Calculated properties

one excess Be atom in hydrogenated a-SiN at 20 at.% H, charge +2, Fermi level at mid-gap, mean over cells' lowest sites by PBEsol on r²SCAN geometries (remark: not checked against measurements; the glass is a bond-switching model) -> solution energy (against bulk Be) 0.53 eV, solution energy (against a free Be atom) -3.45 eV
AlH(CH3)2* ⟶ AlH(CH3)* + CH3* on Al/Rh-terminated RhAl(110) with an Cl areal density of 5.9 atoms per nm², 1.01 nm² cell by RPBE//rev-vdW-DF2 (remark: the layer rearranges into a higher form than its reference, and a lower one may exist; no saddle, and the path may rise further) -> energy of the proposed path's top above the separately adsorbed products 0.51 eV, energy of the proposed path's top relative to the gas-phase reactant -0.56 eV
CHCHCCHCCHCH* → CHCHCCHC* + C2H2* on the Al/Cu-terminated η2-CuAl(001) surface, indexed with b < c < a by optB88-vdW//rev-vdW-DF2 (remark: the same calculation in rev-vdW-DF2 missed its lab check) -> activation barrier from the adsorbed reactant 2.25 eV
beta-gallium sesquioxide (space group C2/m, #12), Zn(Ga)–Zr(Ga) complex, charge +1, spin 1/2, on the Ga site with 4 O at a mean 1.84 Å and the Ga site with 6 O at a mean 2.00 Å, about C1 symmetry, nucleus: Zn with 4 O at 1.90 to 1.98 Å, part of the defect, 1.98 Å from the atom with the most spin by PBEsol on HSE06 geometries (remark: the isotropic part lacks core polarization) -> isotropic ⁶⁷Zn hyperfine coupling a -10.2 MHz, axial ⁶⁷Zn hyperfine coupling b (A∥ = a + 2b) -2.07 MHz